InS3Y (P2_1/m, no. 11) by r²SCAN → modulus of rigidity 16 GPa, tensile modulus 42 GPa
CaCoLa2O6 (R-3, no. 148) by r²SCAN+U → modulus of rigidity 52 GPa, tensile modulus 138 GPa
C3Nb2Zr (Immm, no. 71) by r²SCAN → modulus of rigidity 202 GPa, tensile modulus 489 GPa
A15 SnTa3 by r²SCAN → modulus of rigidity 38 GPa, tensile modulus 106 GPa
Fe3GaGe2 (P6/mmm) by r²SCAN → modulus of rigidity 78 GPa, tensile modulus 194 GPa
CPbY3 (Pm-3m, no. 221) by r²SCAN → modulus of rigidity 64 GPa, tensile modulus 153 GPa
Ge2Pd5Sr (Immm, no. 71) by r²SCAN → modulus of rigidity 43 GPa, tensile modulus 114 GPa
HfTi2N4 (Cmcm) by r²SCAN+rVV10 → modulus of rigidity 173 GPa, tensile modulus 429 GPa
Sr2Pd4Sn3 (P-62m) by r²SCAN → modulus of rigidity 16 GPa, tensile modulus 45 GPa
HfZn (Pm-3m, no. 221) by r²SCAN+rVV10 → modulus of rigidity 57 GPa, tensile modulus 150 GPa
InTe8Zr4 (R-3m, no. 166) by r²SCAN → modulus of rigidity 17 GPa, tensile modulus 38 GPa
lukkulaisvaaraite (Ag2Pd14Te9) by GGA-PBEsol → modulus of rigidity 38 GPa, tensile modulus 102 GPa
Zr4Rh7Si6 (Im-3m) by r²SCAN → modulus of rigidity 104 GPa, tensile modulus 267 GPa
TiSiO4 (I41/amd) by r²SCAN → modulus of rigidity 108 GPa, tensile modulus 284 GPa
stoiberite (Cu5O10V2) by r²SCAN+U → modulus of rigidity 36 GPa, tensile modulus 90 GPa
MoO6PTl (Fddd, no. 70) by r²SCAN → modulus of rigidity 22 GPa, tensile modulus 57 GPa
LiAsF6 (lithium hexafluoroarsenate(V)) (R-3, no. 148) by r²SCAN+rVV10 → modulus of rigidity 25 GPa, tensile modulus 59 GPa
Al3Cr (I4/mmm, no. 139) by r²SCAN → modulus of rigidity 90 GPa, tensile modulus 208 GPa
BY (R-3m, no. 166) by r²SCAN+D4 → modulus of rigidity 31 GPa, tensile modulus 82 GPa
As2Ir2La (P4/nmm, no. 129) by GGA-PBEsol → modulus of rigidity 64 GPa, tensile modulus 171 GPa
Ba8HgN4 (R-3m, no. 166) by r²SCAN+rVV10 → modulus of rigidity 7 GPa, tensile modulus 19 GPa
Ag2In2GeS6 (Cc) by r²SCAN → modulus of rigidity 17 GPa, tensile modulus 45 GPa
BiInSe3 (R3m, no. 160) by r²SCAN+rVV10 → modulus of rigidity 15 GPa, tensile modulus 39 GPa
AgCuHgS4Si (I-4, no. 82) by r²SCAN → modulus of rigidity 22 GPa, tensile modulus 61 GPa
Ir2Mg3Y4 (P2/m, no. 10) by r²SCAN → modulus of rigidity 25 GPa, tensile modulus 64 GPa
MgZr2N (R-3m) by r²SCAN → modulus of rigidity 42 GPa, tensile modulus 109 GPa
CoCrO4 (Cmcm) by r²SCAN+U → modulus of rigidity 47 GPa, tensile modulus 117 GPa
SeTe (P1, no. 1) by r²SCAN+rVV10 → modulus of rigidity 14 GPa, tensile modulus 35 GPa
O3ScV (Pnma, no. 62) by r²SCAN → modulus of rigidity 76 GPa, tensile modulus 203 GPa
Ge6N4O9Sr3 (P3, no. 143) by r²SCAN → modulus of rigidity 38 GPa, tensile modulus 97 GPa
Bi2MnSe4 (manganese bismuth selenide) (C2/m, no. 12) by r²SCAN+rVV10 → modulus of rigidity 17 GPa, tensile modulus 45 GPa
Ru3Ta2Y (P-3m1, no. 164) by r²SCAN → modulus of rigidity 69 GPa, tensile modulus 185 GPa